Calculated properties

| Crystal | Symmetry | Theory | Result |
|---|---|---|---|
| Al$_{2}$Ga$_{3}$La$_{3}$ | Cmcm | r2SCAN | reflectance (λ = 450 nm) 49 %; reflectance (λ = 550 nm) 50 %; reflectance (λ = 633 nm) 51 %; reflectance (λ = 650 nm) 51 % |
| CuPdPt$_{14}$ | Amm2 | r2SCAN | ΔH$_{f}$ -0.01 eV atom⁻¹ |
| Ba$_{3}$PSb$_{2}$ | P$\bar{6}$2m | r2SCAN+rVV10 shifted to the HSE06 gap | static index of refraction (electronic only) 2.91; clamped-ion dielectric permittivity ε(∞) 8.44; refractive index n (λ = 589 nm) 3.63; birefringence in the long-wavelength limit 0.745; refractive-index anisotropy at 589 nm 1.936; lowest photon energy with direct absorption coefficient α$_{dir}$ ≥ 1 μm⁻¹ 1.55 eV |
| Ag$_{7}$Pd$_{5}$ | C2/m | r2SCAN | plasma energy 5.70 eV; rms Fermi velocity ⟨v_F²⟩^(1/2) 8.34 ×10⁵ m/s; resistivity–mean free path product (ρλ) 12.9 ×10⁻¹⁶ Ω m²; plasma frequency along the direction where it is lowest 5.15 eV; maximum plasma frequency 6.36 eV; product of bulk resistivity and mean free path (ρ$_{0λ}$) along the optimal axis 9.70 ×10⁻¹⁶ Ω m² |